{"compound": "PtBi₂ on a Si(111) substrate", "method": "r2SCAN", "interface energy [J/m²]": 0.42}
{"compound": "InS(101) covered by Cu₂HgSiTe₄(103)", "method": "r2SCAN+rVV10", "work of interfacial separation [J/m²]": 0.46, "minimum interfacial distance [Å]": 2.20, "interface dipole [eV]": -0.02}
{"compound": "TiN(100) covered by Ni₃P(110)", "method": "r2SCAN+rVV10", "work of interfacial separation [J/m²]": 2.46, "minimum interfacial distance [Å]": 1.96, "CPD [eV]": 2.05}
{"compound": "SiO₂(amorphous)/HfO₂(largely crystalline) with a layer of 75% Y–25% Sr mixed oxide", "method": "r2SCAN with HSE06's opening", "remark": "a learned potential made the glass", "calculated bandgap (slab calculation) [eV]": 4.872}